Calculated properties

SrScAlTeSe₃ in Aem2, No. 39 by HISS → calculated Eg^dir 3.397 eV
Hg₄SSe₂Te in P3m1, No. 156 by r2SCAN meta-GGA → cell volume per atom 30.1 Å³/atom
Sn6SiO8 in F-43m by r²SCAN+D3(BJ)-ATM → orientationally averaged electronic relative permittivity εr,∞ 5.019, extraordinary minus ordinary refractive index 0.000
NiCuIn₄ in P4/mmm, No. 123 by HSE06 hybrid DFT (remark: doubtful: it includes the strain energy of another functional's geometry) → ΔEf -0.13 eV atom⁻¹